crystal	space group	system	method	result
orthorhombic bismuth metasilicate	Cmc21	element: O, hole: whole	r2SCAN, with a whole hole	first inflection of the O K edge with a whole hole 532.1 eV; first peak of the O K edge with a whole hole 532.7 eV; cross-section at the first peak of the O K edge with a whole hole 1.065 Mb; tallest peak of the O K edge with a whole hole 532.7 eV
Hf3AlB8	P6/mmm	-	r2SCAN, at 300 K with vibrations	volume at 300 K with vibrations by r2SCAN 9.68 Å³ per atom